Q: What does DFT-PBEsol give for hexagonal Li₃P?
A: The formation enthalpy is -0.70 eV atom⁻¹.

Q: What does DFT-PBE give for TaNbAsP (Imm2) (remark: doubtful: it includes the strain energy of another functional's geometry)?
A: The formation enthalpy is -0.78 eV atom⁻¹.

Q: What does WC give for In2Ga2SbP3 (Cmm2)?
A: The formation enthalpy is -0.19 eV atom⁻¹.

Task: estimate the MS2 result for TlGaTe₂ (I4/mcm).
Answer: formation enthalpy -0.34 eV atom⁻¹

Task: estimate the DFT-PBE result for an atomically thin sheet of MoReS₄ (Cm) (1L nanosheet) (remark: doubtful: it includes the strain energy of another functional's geometry).
Answer: formation enthalpy -0.61 eV atom⁻¹

Task: estimate the PET-MAD-S 1.6 (machine-learned potential) result for ordered Zr₀.₅Ti₀.₅Si (Pmn2₁).
Answer: formation enthalpy -0.88 eV atom⁻¹

Task: estimate the PBE+D3(BJ) result for an atomically thin sheet of ZrMo₂O₈ (P3̄m1) (1L nanosheet).
Answer: formation enthalpy -2.33 eV atom⁻¹

Q: What does DFT-PBE give for BaSrTiSnO₆ (I4̄)?
A: The formation enthalpy is -2.65 eV atom⁻¹.